DFT results

- NbFeIrAl (F-43m, cubic): DFT-r2SCAN electronic DOS in a window of about ±0.2 eV centered on the Fermi energy 0.366 states/eV per atom, average v$_F$ 3.365 10⁵ m/s, degree of spin polarisation around E$_F$ 80.34 %, highest spin magnetic moment among all atomic sites 1.395 μ_B